DFT results

According to transition-state theory on r²SCAN+rVV10 (no better than guessing on published processes), the initial uptake of tetrakis(tert-butoxo)hafnium after the inhibitor aniline (100 Pa; a layer with a one-molecule gap in each cell wherever it stays) on pristine Cu(111) compared with an amorphous Si3N4 surface carrying 4.3 NH2 and 4.3 NH groups per nm² (precursor gas at 10 Pa) (remark: this method missed its lab check on sticking probabilities; first steps on ideal surfaces, not a film's selectivity; one patch of a glass that a learned potential made; the slab has a lower form; this approach missed its lab check on selectivity; uptake on Cu(111) is rough) has a log10 of the Cu(111)/Si3N4 uptake rate ratio at 150 °C of -33.6 and a log10 of the Cu(111)/Si3N4 uptake rate ratio at 250 °C of -27.6.